amorphous mixed oxide of indium, gallium and zinc in the atomic proportions 3:2:1, O atom (bonded to 3 In and 1 Zn at 2.11 to 2.15 Å), melt-quench model no. 4, without defects by DFT-r2SCAN (remark: such values missed their lab check; a learned potential made the glass) → ¹⁷O quadrupolar coupling constant C_Q 2.84 MHz, asymmetry parameter of the nuclear quadrupole interaction 0.82
transfer of one chlorine atom from CoCl<sub>2</sub>* to the surface, leaving CoCl*, on H-modified CoAl(110) (Al/Co-terminated, 6.6 preadsorbed H/nm²), simulation cell of 0.91 nm² in the surface plane by RPBE//rev-vdW-DF2 (remark: this method puts whole depositions too far uphill) → reaction energy with each species adsorbed separately -0.66 eV
surface-hydroxylated α-Al<sub>2</sub>O<sub>3</sub>(0001) with bridge-bonded OH at an areal density of 15.3 nm⁻², band of the antisymmetric Hf-O stretch of O bonded to two Al and Hf (mixed with the bend of OH bonded to two Al; skeletal bend at Al bonded to six O; the lower in wavenumber of 2 such; one mode per cell) at the reacting site after the step O-H* + (O)2HfCl2* → (O)3HfCl* + HCl (earlier: HfCl4 binds at O-H and loses Cl as HCl, then the grafted group loses Cl as HCl to another O-H), lateral cell size 1.4 nm² by DFT-PBEsol (remark: not checked against measurements; the product may have lower forms; less sure, as it couples to atoms that were held; rough, from few k-points) → in-plane IR intensity per cell (x + y) 370 km/mol
molybdenum nitride (MoN) [Pnma, No. 62], La replacing Mo (La<sub>Mo</sub>) by optB86b-vdW on r²SCAN geometries (remark: not checked against measurements; the perfect host can distort, which makes this less sure) → solution energy of La relative to bulk La and bulk Mo 1.68 eV
single Zn adatom at a close-packed step of fcc Co(100) by RPBE → energy change on moving from the terrace to the foot of the step -0.333 eV
As-doped 2H-MoTe<sub>2</sub> (P63/mmc) with 1% of Te sites substituted (2.6×10²⁰ cm⁻³), bulk layered material, ordered neutral dopants, lattice constants fixed at pristine r2SCAN+rVV10 values, SOC neglected by TASK on r²SCAN+rVV10 geometries (remark: the same calculation in HSE06 missed its lab check; the sampled k-points may miss some valleys) → optical gap widening in a charged cell of the undoped host with as many holes and a uniform negative background 0.057 eV, optical effective mass of the undoped host with the same number of holes in a jellium background 1.10 mₑ, unscreened plasma energy of the pristine host with as many holes and a uniform compensating background charge 0.571 eV
bare silicon (001) surface with a 2×1 reconstruction, band of the antisymmetric Si-C stretch of C bonded to four Si (mixed with the bend of SiH bonded to C and two Si; skeletal bend at C bonded to four Si; one mode per cell) at the reacting site after the step SiH2Cl2(g) → SiHCl2* + H* (at the two atoms of one dimer (bare Si and bare C)), lateral cell size 2.4 nm² by r²SCAN+rVV10 (remark: the product may have lower forms) → d<sub>avg</sub> of the bonds involved in the stretching mode 1.968 Å, Cartesian harmonic force constant k coupling the two atoms along their bond 6.9 eV/Å²
an O vacancy near the interface of SiO2 on the polar faces of Al0.25Ga0.75N, 3.6 Å into the amorphous SiO2 from interface 1, the metal face, (0001), of Al0.25Ga0.75N against SiO2, at a site bonded to 2 Si, Fermi level at the VBM of Al0.25Ga0.75N, against O2 molecules by HISS (remark: one site in one model; not checked against measurements) → E<sub>form</sub>(q = +2) -0.23 eV, E<sub>form</sub>(q = +1) 2.76 eV, E<sub>form</sub>(q = 0) 6.63 eV
zirconium-doped wurtzite AlN (6.25% of the cation sites) with 2.08% compensating cation vacancies, biaxially strained (+3%) (0001) film, single Al<sub>44</sub>Zr<sub>3</sub>N<sub>48</sub> SQS, coherent polarization reversal through the layered hexagonal phase by r²SCAN+rVV10 (remark: not checked against measurements) → energy barrier to polarisation reversal, ΔE<sub>b</sub> 142.1 meV per formula unit, E<sub>reversed</sub> − E<sub>initial</sub> (dopants fixed in place) 0.1 meV per formula unit, ferroelectric polarization P<sub>s</sub> along c, half of the total reversal 2P_s 109.9 μC/cm²
polar orthorhombic ZrO<sub>2</sub> (S.G. 29, Pca21), 1.56% O site vacancies, uncompensated, (001) film, -2% biaxial strain, Zr<sub>32</sub>O<sub>63</sub> supercell, uniform switching with polar and spacer layers exchanging roles by DFT (LDA) (remark: the same calculation in r2SCAN+rVV10 missed its lab check; real films switch at far lower fields) → intrinsic coercive field for forward switching, from the steepest slope of the energy path 10.3 MV/cm, intrinsic E<sub>c</sub> from the steepest slope of the path (backward) 9.9 MV/cm
the gas-phase dissociative ionization e⁻ + SbH2(NHtBu) → SbH2 + NHtBu⁺ (rearranged) + 2 e⁻ by CCSD(T)//ωB97X-D3(BJ) (remark: not checked against measurements) → reaction threshold energy from thermochemistry at 0 K 7.40 eV
cadmium telluride (CdTe) [F-43m, No. 216], interstitial Cu at the Cd core of the Frank partial of interstitial type, b = 1/3⟨111⟩, line direction ⟨110⟩, stacking fault on (111), lowest-energy core structure found, one defect per 18.5 Å of dislocation line by dielectric-dependent r²SCAN hybrid on r²SCAN geometries (remark: the same calculation in r2SCAN missed its lab check in Si; includes the potential of a charged line, which depends on the cell) → binding energy to the dislocation in charge state +1 (positive = attractive) 0.64 eV
first transition state in the aqueous cleavage of the Hf-O bond of Hf(OH)3-OSi(OH)3 (a cluster model of a silicate of Hf) by F⁻, 3 further explicit waters, etchant at 1 mol/L, a path on which the metal first binds the new group; at this point: Hf-F forms by B3LYP-D4/C-PCM → absolute value of the imaginary frequency 103 cm^-1, incipient Hf–F bond length 2.789 Å
Ir [Fm-3m, No. 225], randomly placed F atoms on Ir sites, 12.0 for every 100 atomic sites of the perfect crystal by LDA on PBEsol geometries (remark: the lattice partly rebuilt itself on relaxing) → DOS at E<sub>F</sub> 0.91 states/(eV atom)
the reaction SiH3CH3* → SiH2CH3* + H* on Si-terminated tetragonal WSi2(112) precovered with 8.0 Cl per nm², 1.24 nm² cell by RPBE//rev-vdW-DF2 (remark: not checked against measurements; the surface itself rearranges; the layer rearranges into a lower form than its reference; the layer rearranges into a higher form than its reference, and a lower one may exist; the layer has a lower arrangement that the search missed; may include a further rebuilding of the surface) → reaction energy with each species adsorbed separately 0.96 eV
cubic BN, pair made of S replacing N and O replacing N (S<sub>N</sub>–O<sub>N</sub>), most stable geometry for each charge state by DFT-HSE06 (remark: the pair may not be bound; not checked against measurements) → CTL (+2/0) referenced to the valence band edge, cell volume changed hydrostatically by -1.5% 4.444 eV, CTL (+2/0) referenced to the valence band edge, cell volume changed hydrostatically by +1.5% 4.341 eV, charge transition level ε(+2/0) relative to the VBM at -2% biaxial strain in the (001) plane, most favorable defect orientation 4.187 eV, charge transition level ε(+2/0) relative to the VBM at +2% biaxial strain in the (001) plane, most favorable defect orientation 4.007 eV, CTL (+2/0) from the valence band edge at -1% strain, [110] uniaxial loading, most favourable orientation 4.314 eV, CTL (+2/0) from the valence band edge at +1% strain, [110] uniaxial loading, most favourable orientation 4.224 eV